DFT results

orthorhombic ordered Sn₀.₅Ge₀.₅O₂ [Cmmm], +2.25% shear strain between [100] and [001] by rigid-ion Morse (force field) (remark: without LO-TO splitting) => highest zone-center phonon 919 cm⁻¹